First-principles data

diffusion of the pair of substitutional P and a vacancy on Al sites along the coincidence interface of Al3Sc(111) with O-terminated α-quartz SiO2(0001), matched at 3:4 surface cells, rotated by 30°, SiO2 strained by 1.7% and 1.7% | GGA-PBEsol (remark: the same calculation in r2SCAN missed its lab check; an idealized interface; a lower structure may exist) | segregation energy relative to the same defect in bulk Al3Sc (negative = favourable): -2.61 eV
diffusion of the pair of substitutional Ta and a vacancy on Al sites along the Σ3 (112)[1-10] symmetric tilt grain boundary in L12 Al3Sc | RPBE (remark: not checked against measurements) | segregation energy relative to the same defect in bulk Al3Sc (negative = favourable): -1.35 eV